[ωB97M-V//PBE0-D3(BJ)] gaseous MnCl3: spin multiplicity 2S+1 of the electronic ground state = 5
[ωB97M-V//ωB97X-D3(BJ)] gaseous FeF(CO)2, name: dicarbonylfluoroiron (remark: a ground state's spin is unsure): lowest-energy spin multiplicity = 4
[ωB97M-V//ωB97X-D3(BJ)] gaseous Hf(NMe2)(OH)2⁺, cation of: (dimethylamido)dihydroxohafnium: lowest-energy spin multiplicity = 1
[ωB97M-V//ωB97X-D3(BJ)] gaseous MoCl(CO)2⁺, cation of: dicarbonylchloromolybdenum (remark: a ground state's spin is unsure): lowest-energy spin multiplicity = 3
[ωB97M-V//ωB97X-D3(BJ)] gaseous MoBr4: 2S+1 (ground state) = 3
[ωB97M-V//ωB97X-D3(BJ)] gaseous AlMe(NH3), name: ammine(methyl)aluminium: lowest-energy spin multiplicity = 1
[ωB97M-V//ωB97X-D3(BJ)] gaseous AlCl(SH)⁺, cation of: chloro(sulfanyl)aluminium: lowest-energy spin multiplicity = 1
[ωB97M-V//ωB97X-D3(BJ)] gaseous RuH2(PF3)2⁻, anion of: dihydridobis(trifluorophosphine)ruthenium: lowest-energy spin multiplicity = 2